MoGeAs [C2/m] by DFT (r2SCAN) -> mean Bader basin volume (Mo) 14.9 Å³, mean Bader basin volume (Ge) 17.4 Å³, mean Bader basin volume (As) 18.2 Å³
NbWB2 [Amm2] by DFT (r2SCAN) -> mean Bader basin volume (Nb) 11.8 Å³, mean Bader basin volume (W) 14.1 Å³, mean Bader basin volume (B) 8.7 Å³
C₂₄H₂₄N₁₀O₈Zn [P1̄, triclinic] by r²SCAN+rVV10 -> mean Bader basin volume (Zn) 9.1 Å³, mean Bader basin volume (C) 10.1 Å³, mean Bader basin volume (O) 15.3 Å³, mean Bader basin volume (N) 12.7 Å³, mean Bader basin volume (H) 5.3 Å³
La2Cu4ZnAl3 [P-4m2] by DFT (r2SCAN) -> mean Bader basin volume (La) 22.3 Å³, mean Bader basin volume (Cu) 21.6 Å³, mean Bader basin volume (Zn) 16.7 Å³, mean Bader basin volume (Al) 12.7 Å³
YEuLi₂F₈ [I4̄, tetragonal] by DFT (r2SCAN) -> mean Bader basin volume (Li) 3.1 Å³, mean Bader basin volume (Eu) 14.0 Å³, mean Bader basin volume (Y) 11.6 Å³, mean Bader basin volume (F) 14.3 Å³
ZrTaMo [Imma] by DFT (r2SCAN) -> mean Bader basin volume (Zr) 15.7 Å³, mean Bader basin volume (Ta) 20.4 Å³, mean Bader basin volume (Mo) 21.5 Å³
AuCuSr [P6̄m2, hexagonal] by DFT (r2SCAN) -> mean Bader basin volume (Sr) 19.3 Å³, mean Bader basin volume (Cu) 20.8 Å³, mean Bader basin volume (Au) 31.1 Å³
Pu2C3-type Gd₂C₃ by DFT (r2SCAN) -> mean Bader basin volume (Gd) 16.7 Å³, mean Bader basin volume (C) 13.1 Å³
CaFrBr₃ [Pm3̄m, cubic] by r²SCAN+rVV10 -> mean Bader basin volume (Fr) 45.2 Å³, mean Bader basin volume (Ca) 13.2 Å³, mean Bader basin volume (Br) 41.3 Å³
LaCoSb3 [Pbcm] by DFT (r2SCAN) -> mean Bader basin volume (La) 22.9 Å³, mean Bader basin volume (Co) 13.6 Å³, mean Bader basin volume (Sb) 29.0 Å³
RhMgSr₂O₆ [I4/m, tetragonal] by DFT (r2SCAN) -> mean Bader basin volume (Sr) 15.7 Å³, mean Bader basin volume (Mg) 4.4 Å³, mean Bader basin volume (Rh) 9.2 Å³, mean Bader basin volume (O) 12.7 Å³
C₈H₁₀N₂OS [P1̄, triclinic] by r²SCAN+rVV10 -> mean Bader basin volume (C) 9.9 Å³, mean Bader basin volume (H) 5.3 Å³, mean Bader basin volume (O) 14.4 Å³, mean Bader basin volume (N) 14.5 Å³, mean Bader basin volume (S) 30.6 Å³
MoOCl4 [P-1] by r²SCAN+rVV10 -> mean Bader basin volume (Mo) 10.8 Å³, mean Bader basin volume (O) 16.6 Å³, mean Bader basin volume (Cl) 28.1 Å³
NbI₅Br [Cm, monoclinic] by r²SCAN+rVV10 -> mean Bader basin volume (Nb) 14.5 Å³, mean Bader basin volume (I) 47.4 Å³, mean Bader basin volume (Br) 37.8 Å³
TiNiP2 [Pnma] by DFT (r2SCAN) -> mean Bader basin volume (Ti) 9.1 Å³, mean Bader basin volume (Ni) 10.9 Å³, mean Bader basin volume (P) 16.4 Å³
FeMo₂Ti₈ [C2/m, monoclinic] by DFT (r2SCAN) -> mean Bader basin volume (Ti) 12.8 Å³, mean Bader basin volume (Mo) 26.5 Å³, mean Bader basin volume (Fe) 23.2 Å³
Al₁₆Ni₇Mg₆ [Fm3̄m, cubic] by DFT (r2SCAN) -> mean Bader basin volume (Mg) 6.8 Å³, mean Bader basin volume (Ni) 29.1 Å³, mean Bader basin volume (Al) 11.5 Å³
VSnBa₂O₆ [I4/mmm, tetragonal] by r²SCAN+U -> mean Bader basin volume (Ba) 20.7 Å³, mean Bader basin volume (Sn) 9.6 Å³, mean Bader basin volume (V) 7.0 Å³, mean Bader basin volume (O) 12.4 Å³
Lu6Cu23 [Fm-3m] by DFT (r2SCAN) -> mean Bader basin volume (Lu) 16.1 Å³, mean Bader basin volume (Cu) 14.1 Å³
Fe₁₃La₃B₂ [P6/mmm, hexagonal] by DFT (r2SCAN) -> mean Bader basin volume (La) 20.0 Å³, mean Bader basin volume (Fe) 14.0 Å³, mean Bader basin volume (B) 9.9 Å³
AlCu₄La [Cmmm, orthorhombic] by DFT (r2SCAN) -> mean Bader basin volume (La) 21.2 Å³, mean Bader basin volume (Cu) 16.2 Å³, mean Bader basin volume (Al) 11.4 Å³
Mn₂Y₅C₇ [Cmmm, orthorhombic] by DFT (r2SCAN) -> mean Bader basin volume (Y) 14.3 Å³, mean Bader basin volume (Mn) 12.9 Å³, mean Bader basin volume (C) 14.5 Å³
C₅H₇N₃O₃ [P2₁/c, monoclinic] by r²SCAN+rVV10 -> mean Bader basin volume (C) 8.0 Å³, mean Bader basin volume (H) 5.8 Å³, mean Bader basin volume (O) 15.4 Å³, mean Bader basin volume (N) 11.2 Å³
RuCaO₄ [Pbcn, orthorhombic] by DFT (r2SCAN) -> mean Bader basin volume (Ca) 12.0 Å³, mean Bader basin volume (Ru) 9.8 Å³, mean Bader basin volume (O) 14.3 Å³
LaAuGa2 [Cmcm] by DFT (r2SCAN) -> mean Bader basin volume (La) 21.6 Å³, mean Bader basin volume (Au) 25.1 Å³, mean Bader basin volume (Ga) 18.5 Å³
La2ZnIn3 [Cm] by DFT (r2SCAN) -> mean Bader basin volume (La) 25.7 Å³, mean Bader basin volume (Zn) 21.9 Å³, mean Bader basin volume (In) 29.3 Å³
AgSbF₇ [Pnma, orthorhombic] by DFT (r2SCAN) -> mean Bader basin volume (Ag) 14.8 Å³, mean Bader basin volume (Sb) 8.2 Å³, mean Bader basin volume (F) 15.9 Å³
Hf₂MgSc [P4mm, tetragonal] by DFT (r2SCAN) -> mean Bader basin volume (Sc) 16.4 Å³, mean Bader basin volume (Mg) 16.8 Å³, mean Bader basin volume (Hf) 29.2 Å³
Zn₃CuNi₁₂ [P4/mmm, tetragonal] by DFT (r2SCAN) -> mean Bader basin volume (Ni) 11.1 Å³, mean Bader basin volume (Cu) 10.5 Å³, mean Bader basin volume (Zn) 10.4 Å³
Ni₄TiHf₂Sb₄ [I4̄2m, tetragonal] by DFT (r2SCAN) -> mean Bader basin volume (Hf) 14.2 Å³, mean Bader basin volume (Ti) 11.1 Å³, mean Bader basin volume (Ni) 16.2 Å³, mean Bader basin volume (Sb) 27.0 Å³
C₁₅H₁₀CdO₆ [P2/c, monoclinic] by r²SCAN+rVV10 -> mean Bader basin volume (Cd) 14.9 Å³, mean Bader basin volume (H) 5.0 Å³, mean Bader basin volume (C) 9.5 Å³, mean Bader basin volume (O) 16.6 Å³
Ag₃CuSr₂ [Fmmm, orthorhombic] by DFT (r2SCAN) -> mean Bader basin volume (Sr) 20.4 Å³, mean Bader basin volume (Cu) 23.8 Å³, mean Bader basin volume (Ag) 29.6 Å³